Calculated properties

- conversion of adsorbed H<sub>2</sub>O<sub>2</sub> to adsorbed OOH plus adsorbed hydrogen on Rh(111) covered beforehand by 1.3 hfac per nm², 1.57 nm² cell, hfac: hexafluoroacetylacetonate: r²SCAN+rVV10//rev-vdW-DF2 (remark: the same calculation in rev-vdW-DF2 missed its lab check on clean surfaces' barriers; any barrier to entering the layer is left out; only an estimate, as no saddle converged; the slab's lower magnetic state isn't used; a reactant or product has no intact minimum) transition-state level on the energy profile, with the gas-phase reactant as zero -0.31 eV